DFT results

TlAl$_3$As$_4$ in No. 121, wavelength: 630, thickness: 600, diameter: 10, bias: 0.5, gap: HSE06, bands: semilocal by HSE06, with r2SCAN's spin-orbit correction => calculated photodiode band gap 1.54 eV
LaGaGeO5 in Pbam, wavelength: 193, thickness: 1200, diameter: 40, bias: 3, gap: HSE06, bands: semilocal by HSE06, with r2SCAN's spin-orbit correction => calculated photodiode band gap 4.98 eV
MgGeAsP in No. 24, wavelength: 470, thickness: 500, diameter: 20, bias: 1.2, gap: HSE06, bands: semilocal by HSE06, with r2SCAN's spin-orbit correction => calculated photodiode band gap 1.93 eV
RbNbS$_2$ in No. 194, wavelength: 850, thickness: 1500, diameter: 20, bias: 2, gap: HSE06, bands: hse06 by HSE06, with r2SCAN's spin-orbit correction => calculated photodiode band gap 1.23 eV
As$_2$TeO$_8$ in No. 76 by HSE06, with r2SCAN's spin-orbit correction => calculated photodiode band gap 3.48 eV
BaGe$_2$PN$_5$ in No. 33 by HSE06, with r2SCAN's spin-orbit correction => calculated photodiode band gap 3.22 eV
Pd$_3$P$_4$S$_2$ in No. 14, wavelength: 630, thickness: 500, diameter: 5, bias: 0, gap: HSE06, bands: semilocal by HSE06, with r2SCAN's spin-orbit correction => calculated photodiode band gap 1.64 eV
BiSbS$_3$ in No. 62 by HSE06, with r2SCAN's spin-orbit correction => calculated photodiode band gap 1.31 eV